First-principles data

Compound	Case	Method	Remark	Result
reaction Pt(CH3)2(Cp)* → Pt(CH3)(Cp)* + CH3* on Si-terminated PtSi(011) (axes b < a < c)	-	rev-vdW-DF2	-	absolute value of the transition-state imaginary frequency, frozen slab 140 1/cm; net atomic Bader charges summed over the adsorbate in the transition state -1.43 e
bond-breaking step HCOOH* → HCOO* + hydrogen adatom on molybdenum (110) with a preadsorbed CH$_2$CHCH$_2$ density of 2.7 nm⁻²	1.12 nm² cell	rev-vdW-DF2	further bonds break past the saddle	absolute value of the transition-state imaginary frequency, frozen slab 1304 1/cm; net atomic Bader charges summed over the adsorbate in the transition state -1.31 e; ZPE correction to the forward barrier -0.18 eV